DFT results

## indium monoarsenide, vanadium replacing In, neutral charge state, spin magnetic moment 2 μ$_{B}$
HSE06 results
V-As bond length (4 nearest As atoms): 2.52 Å
radial force constant k$_{r}$ between V and each of its 4 nearest As neighbours: 5.6 eV/Å²